DFT results

1. tetragonal palladium silicide (space group P4/nmm): DFT-PBEsol electron-phonon resistivity at 300 K 19.7 μΩ·cm; vs measured: Pd2Si (P-62m): resistivity = 30 μΩ cm
2. orthorhombic LaYGaSi (space group Amm2): DFT (LDA) volume 23.4 Å³ per atom
3. tetragonal Hg4SSeTe2 (space group I-42m): r2SCAN+D3(BJ)-ATM computed E_gap 0.00 eV
4. orthorhombic V2TaSn (space group Cmcm): PBEsol+DMFT highest long-lived on-site d-electron moment in the paramagnetic (PM) phase 0.398 μB, maximum instantaneous local moment of a d shell 1.943 μB, quasiparticle mass enhancement 1.458
5. monoclinic In4AlGaP2As4 (space group Cm), +1.5% isotropic strain within the (001) plane: DFT-PBEsol strain energy E_s 4.622 meV atom⁻¹, mean in-plane normal stress in the tension-positive convention 1.879 GPa
6. IrCu2Al (space group F-43m): hybrid DFT (HSE06) volume 12.9 Å³ per atom
7. rhombohedral MgAsO3 (space group R-3): DFT-PBEsol C13 97.03 GPa, C33 269.2 GPa, C44 87.07 GPa, ν_H 0.269, aggregate compressional wave velocity V_P 7.846 km s⁻¹, aggregate shear-wave velocity V_S 4.412 km s⁻¹
8. rhombohedral Sc3In2AgSe8 (space group R3m): BEEF-vdW enthalpy of formation -1.10 eV/atom